Simulation summary

Y2IrSn2 (C2/m), 193Ir Mössbauer spectrum by r2SCAN → Ir IS vs. Ir metal 0.31 mm/s
CaLaY2Ru (P4/mmm) by r2SCAN → wavelength of the dip in reflectivity 520 nm, dip reflectance 43 %
Sc5ZnAl4 (P4/mmm) by r2SCAN → hyperbolic bandwidth 0.00 eV, mean ε2 over 800–2500 nm (interband only, no Drude term) 19
K3Np(PO4)2 (P2_1/m) by r2SCAN+U → average volume per atom 14 Å^3/atom
La2FeIr3As4 (P-4m2) by r2SCAN → partial DOS of La 5d states at EF per eV and La atom 0.39, partial DOS of La 4f states at EF per eV and La atom 0.073, partial DOS of Fe 3d states at EF per eV and Fe atom 1.05, partial DOS of Ir 5d states at EF per eV and Ir atom 0.37, partial DOS of As 4s states at EF per eV and As atom 0.037, partial DOS of As 4p states at EF per eV and As atom 0.18
CuGa2AsSe2 (Cmc2_1) by r2SCAN → shear modulus 32.1 GPa, Young's modulus 82.4 GPa, Poisson's ratio ν 0.28, crystal density 5.36 g/cm3, bulk modulus under hydrostatic loading 63.7 GPa, universal anisotropy index A^U 0.28
Hg3S2F2 (I2_13) by r2SCAN → bulk elastic modulus 40 GPa
Ba3In4Sn2 (C2/m) by r2SCAN → elastic stiffness constant C46 -3.3 GPa
CaYS2 (P6_3/mmc) by r2SCAN → unscreened intraband plasma energy 4.04 eV, smallest principal value of unscreened ħω_p 3.89 eV, ħω of the lowest plasmon 2.09 eV, optical transparency window width ΔE above the plasmon 0.00 eV, −ε′/ε″ (633 nm) 0.25, solar energy absorption of an opaque layer 54 %
RbKSb2S4 (C2) by r2SCAN+rVV10 shifted to the HSE06 gap → index of refraction along b at a wavelength of 589 nm 2.22, index of refraction at 17° to the a-axis for a wavelength of 589 nm 2.46, refractive index at 14° from [001] at a wavelength of 589 nm 2.97
SrCa2Ni2 (C2/c) by r2SCAN → g(EF) 0.70 per eV per atom
ScRh2In (P4/mmm) by r2SCAN → number of 5p electrons per indium atom in filled states 2.2, normalized first moment of the occupied In 5p projected density of states about EF -3.47 eV
CsK2Au3P2 (R-3m) by r2SCAN+rVV10 → energy above the convex hull 0.0 meV per atom, cohesive energy 3.22 eV atom⁻¹, crystal density 6.61 g/cm3, formation energy with SOC -0.574 eV atom⁻¹
Cu5AgAu6 (Immm) by HSE06 → calculated energy gap 0.0 eV
Zn5Ga2Al12 (Immm) by r2SCAN → hyperbolic bandwidth 0.00 eV, mean ε2 over 800–2500 nm (interband only, no Drude term) 59
SrCa2MgPd (P4/mmm) by r2SCAN → shear modulus 15.3 GPa, Young's modulus 39.1 GPa, Poisson's ratio ν 0.28, crystal density 2.94 g/cm3, bulk modulus under hydrostatic loading 29.1 GPa, universal anisotropy index A^U 0.32
YCuAuSi2 (I-4m2) by r2SCAN → dNN(Si–Si) 2.31 Å, Au–Si nearest-neighbor distance 2.47 Å, Cu–Si nearest-neighbor distance 2.47 Å, Y–Si nearest-neighbor distance 3.10 Å
FrAu (Cmcm) by r2SCAN → average Bader volume of Fr 44.4 Å³, average Bader volume of Au 38.5 Å³
FePt5Cu2 (I4/mmm) by r2SCAN (remark: metallic, and in good metals electrons carry most of the heat) → bulk/shear modulus ratio 2.74, speed of longitudinal sound waves 4.47 km s⁻¹, speed of sound (transverse waves) 2.22 km s⁻¹, average speed of sound 2.49 km s⁻¹, Debye temperature (ΘD) 307 K, minimum lattice thermal conductivity 0.85 W/(m K)
CsCuBrCl (Cmcm) by r2SCAN+rVV10 → average volume per atom 29 Å^3/atom
Cs3ScSe3 (C2/m) by HSE06 → calculated energy gap 3.2 eV
BaCu2P2 (I4/mmm) by r2SCAN → interband part of Im ε(ω) at a photon energy of 0.5 eV 5.3, interband part of Im ε(ω) at a photon energy of 0.75 eV 5.2, interband part of Im ε(ω) at a photon energy of 1 eV 7.4, interband part of Im ε(ω) at a photon energy of 1.25 eV 11, interband part of Im ε(ω) at a photon energy of 1.5 eV 17, interband part of Im ε(ω) at a photon energy of 2 eV 15
Cu4In3Sn (Pmm2) by r2SCAN → ρλ along the worst axis 12.8 ×10⁻¹⁶ Ω m²
BiMgIO6 (P312) by r2SCAN → average Bader volume of Bi 17.9 Å³, average Bader volume of Mg 4.5 Å³, average Bader volume of I 8.4 Å³, average Bader volume of O 14.3 Å³